Computed values

Q: What does r2SCAN+rVV10 give for DyB2O4Cl in No. 2?
A: The formation energy is -3.0 eV atom⁻¹.